Calculated properties

* Ag3Cu5O4 (Cm), [001] axis strained uniaxially by +1.6%: DFT (PBEsol) (remark: doubtful: the gap is so narrow that the bands may be inverted) electron band mass 1.09 m0
* InAlO3 (R3c): r2SCAN meta-GGA electron band mass 0.31 m0